Formula & Space group & Functional & ∂E$_{g}$/∂p [meV/GPa] & Calculated ∂E$_{g}$/∂(ln V) [eV] & Calculated volume deformation potential of the minimum direct band gap [eV] & Bulk modulus [GPa] \\
\hline
Cs3PO3S & P21/m & r²SCAN & 239 & -6.07 & -6.07 & 25.4 \\